DFT results

Formula, Symmetry, Method, Result
CsSb2ClF6, Imm2, r²SCAN+rVV10, frequency of the lowest Γ-point optical mode -45 cm^-1; highest phonon frequency at Γ with the non-analytical term correction 577 cm^-1
Li2V8Au3H7, I-4m2, PBEsol, frequency of the lowest Γ-point optical mode 38 cm^-1; maximum phonon frequency ω_max at the Gamma point (no NAC) 1572 cm^-1; vibrational frequency of hydrogen moving in phase with its own copies 1384 cm^-1
HfNI, R-3m, r²SCAN+D4, frequency of the lowest Γ-point optical mode 63 cm^-1; highest phonon frequency at Γ with the non-analytical term correction 666 cm^-1
ThBC, Cmcm, r²SCAN, frequency of the lowest Γ-point optical mode -262 cm^-1; maximum phonon frequency ω_max at the Gamma point (no NAC) 945 cm^-1
RbGeCl2F, Cm, r²SCAN+rVV10, frequency of the lowest Γ-point optical mode 44 cm^-1; highest phonon frequency at Γ with the non-analytical term correction 554 cm^-1; average frequency ω_avg of the polar lattice vibrations 83 cm^-1
beta-PbO, Pbcm, r²SCAN+rVV10, frequency of the lowest Γ-point optical mode 57 cm^-1; highest phonon frequency at Γ with the non-analytical term correction 534 cm^-1; average frequency ω_avg of the polar lattice vibrations 75 cm^-1
2H-CdI2, P-3m1, r²SCAN+rVV10, frequency of the lowest Γ-point optical mode 58 cm^-1; highest phonon frequency at Γ with the non-analytical term correction 150 cm^-1; average frequency ω_avg of the polar lattice vibrations 87 cm^-1
Na7TaAs4, Pmn21, r²SCAN+rVV10, frequency of the lowest Γ-point optical mode 58 cm^-1; highest vibrational frequency 269 cm^-1
KTa(PO4)2, C2/m, r²SCAN+rVV10, frequency of the lowest Γ-point optical mode 68 cm^-1; highest phonon frequency at Γ with the non-analytical term correction 1303 cm^-1
TlPt2Se3, R-3m, r²SCAN+rVV10, frequency of the lowest Γ-point optical mode 47 cm^-1; highest phonon frequency at Γ with the non-analytical term correction 228 cm^-1
Ag2ZnTiS4, I-4, r²SCAN+rVV10, frequency of the lowest Γ-point optical mode 32 cm^-1; highest phonon frequency at Γ with the non-analytical term correction 450 cm^-1
LiBaBr3, Ama2, r²SCAN+rVV10, frequency of the lowest Γ-point optical mode 50 cm^-1; highest phonon frequency at Γ with the non-analytical term correction 318 cm^-1; average frequency ω_avg of the polar lattice vibrations 105 cm^-1